Computed values

formula; symmetry; system; functional; result
AlAs; F4̄3m; recoiling Al atom, [-1 0.15 0.55] recoil in a 144-atom cell at 0 K, 4-fold As coordination, launched 46° from the vector to a bonded neighbour, initial line of flight passing 1.1 Å from the As atom 4.6 Å ahead; r2SCAN molecular dynamics; "maximum excursion d_max of the primary knock-on atom (PKA) following a recoil of 20.6 eV 3.24 Å; maximum excursion d_max of the primary knock-on atom (PKA) following a recoil of 24.8 eV 3.36 Å; maximum excursion d_max of the primary knock-on atom (PKA) following a recoil of 27.1 eV 3.97 Å; maximum excursion d_max of the primary knock-on atom (PKA) following a recoil of 29.7 eV 5.88 Å"
GaP; F4̄3m; recoiling Ga atom, 4 P nearest neighbours, 144-atom supercell at 0 K, initial velocity ~3° from [1̄1̄1̄] and 68° from the vector to one of those neighbours, aimed to miss the P atom 4.0 Å ahead by 2.1 Å; r2SCAN molecular dynamics; "maximum excursion d_max of the primary knock-on atom (PKA) following a recoil of 6.91 eV 2.52 Å; maximum excursion d_max of the primary knock-on atom (PKA) following a recoil of 8.29 eV 2.93 Å; maximum excursion d_max of the primary knock-on atom (PKA) following a recoil of 9.09 eV 3.25 Å; maximum excursion d_max of the primary knock-on atom (PKA) following a recoil of 9.95 eV 4.96 Å"